DFT results

tetragonal Co2 Cu1 Mn1 Ni2 Pt2 (space group P4/mmm) by DFT-PBE → near-Fermi-level density of states (DOS, window half-width ≈ 0.4 eV) 1.155 states/eV per atom, DOS spin polarization near EF -36.21 %, maximum spin magnetic moment on a single atom 3.255 μ_B
Hf6CN5 (space group P-3m1), -0.5% uniaxial strain along [1-100] by DFT-PBEsol → near-Fermi-level density of states (DOS, window half-width ≈ 0.4 eV) 0.270 states/eV per atom, elastic strain energy 0.353 meV per atom, uniaxial tensile stress (negative in compression) -1.958 GPa
CoPtAl2 (space group P3m1) by DFT-PBEsol (remark: doubtful) → near-Fermi-level density of states (DOS, window half-width ≈ 0.4 eV) 0.658 states/eV per atom, maximum spin magnetic moment on a single atom 1.851 μ_B
trigonal Al1 Ga3 N3 P1 (space group P3m1), strained +3% in shear between [112̄0] and [11̄00] by DFT-PBEsol → near-Fermi-level density of states (DOS, window half-width ≈ 0.4 eV) 0.064 states/eV per atom, elastic strain energy 2.845 meV per atom, shear stress σs 2.375 GPa
hexagonal N6 Nb1 Ta5 (space group P6̄2m) by optB88-vdW → near-Fermi-level density of states (DOS, window half-width ≈ 0.4 eV) 0.113 states/eV per atom
WPO5 (space group Pnma), +0.5% biaxial strain in the (001) plane by DFT-PBEsol (remark: doubtful) → near-Fermi-level density of states (DOS, window half-width ≈ 0.4 eV) 0.367 states/eV per atom
tetragonal Eu3 F2 In2 O5 (space group I4/mmm), constrained to the Ba₃In₂O₅F₂ lattice by LDA+U (remark: doubtful) → near-Fermi-level density of states (DOS, window half-width ≈ 0.4 eV) 0.153 states/eV per atom, DOS spin polarization near EF 80.91 %
orthorhombic Ni3 Pt1 Si4 (space group Cmc2₁), uniaxial strain ε = +1.6% along [010] by rSCAN → near-Fermi-level density of states (DOS, window half-width ≈ 0.4 eV) 0.287 states/eV per atom, elastic strain energy 1.924 meV per atom, uniaxial tensile stress (negative in compression) 3.167 GPa